{"compound": "rocksalt MgO with 1 Mg replaced by Ba in a supercell of 16 formula units", "system": "stress-free, space group Im-3m", "method": "DD-PBE0 on r2SCAN+rVV10 geometries", "remark": "not checked against measurements", "theoretical band gap [eV]": 6.83}
{"compound": "α-cristobalite SiO2(101) with 4.9 Q³ silanols/nm²", "system": "O atom (in C2H7O3Si; bonded to H and Si; accepting an H bond from O, donating an H bond to O) of the adsorbed product of the step O-Si(nPr)(OMe)2* + H2O → O-Si(OH)(OMe)2* + C3H8 (earlier: Si(nPr)(OMe)3 binds at O-H and loses OMe as MeOH), at a coverage of 0.61/nm²", "method": "HSE06 ΔSCF on r2SCAN+rVV10 geometries", "remark": "not checked against measurements; the product may have lower forms", "oxygen 1s core-electron binding energy shift (ΔCEBE) from O bonded to 2 H in gaseous H2O [eV]": -1.40}
{"compound": "PtCl(CO) adsorbed on Si-terminated PtSi(011) (axes b < a < c)", "method": "r2SCAN+rVV10//rev-vdW-DF2", "remark": "the same calculation in rev-vdW-DF2 missed its lab check", "formation energy referenced to solid Pt and gas-phase CH4, H2O, HCl and H2 [eV]": 0.33}
{"compound": "ScRu3C", "space_group": "Pm-3m", "method": "RPBE + Boltzmann transport", "remark": "the same calculation in r2SCAN missed its lab check", "resistivity due to electron-phonon scattering at 295 K [μΩ cm]": 19.2, "resistivity due to electron-phonon scattering at 373 K [μΩ cm]": 24.9, "resistivity due to electron-phonon scattering at 673 K [μΩ cm]": 45.8}
{"compound": "oxidative addition reaction Pt(CH3)2 + CH3CH2I → Pt(C2H5)(CH3)2I in the gas phase", "method": "transition-state theory with Eckart tunneling on ωB97M-V//ωB97X-D3(BJ)", "remark": "this method missed its lab check on rates; overstated, as the saddle lies below the reactants; may be far slower at low pressure; backside and radical paths weren't searched", "log₁₀ of the rate coefficient in cm³ molecule⁻¹ s⁻¹ at 100 °C in the high-pressure limit": -13.9, "log₁₀ of the rate coefficient in cm³ molecule⁻¹ s⁻¹ at 200 °C in the high-pressure limit": -14.2, "log₁₀ of the rate coefficient in cm³ molecule⁻¹ s⁻¹ at 300 °C in the high-pressure limit": -14.3, "log₁₀ of the rate coefficient in cm³ molecule⁻¹ s⁻¹ at 400 °C in the high-pressure limit": -14.4}
{"compound": "otherwise H-covered Si(001)-2×1", "system": "reaction Ga(CH3)3(g) → Ga(CH3)2* + CH3* (dissociative adsorption; Ga(CH3)2 goes to the Ge atom and CH3 to the Si atom) at neighbouring atoms of two dimers in one row (bare Si and bare Ge), 2.36 nm² cell", "method": "r2SCAN+rVV10", "d(Ga-Ge) of the new bond, product [angstrom]": 2.44, "d(C-Si) of the new bond, product [angstrom]": 1.89}
{"compound": "the aqueous cleavage of the Si-Ge bond of Si(OSiH3)3-GeH3 (a cluster model of SiGe under its native oxide) by OH⁻", "system": "3 further explicit waters, etchant at 1 mol/L, associative path", "method": "r2SCAN-D4/SMD//B3LYP-D4", "remark": "this method missed its lab check", "free energy of the product complex with respect to the isolated reactants at 25 °C [kJ/mol]": -113.2}
{"compound": "electron-induced fragmentation of gas-phase OsS into S⁺, a neutral osmium atom and 2 outgoing electrons", "method": "CCSD(T)//ωB97X-D3(BJ)", "remark": "not checked against measurements; includes a large, rough spin-orbit shift", "thermochemical reaction threshold ΔE(0 K) [eV]": 14.14}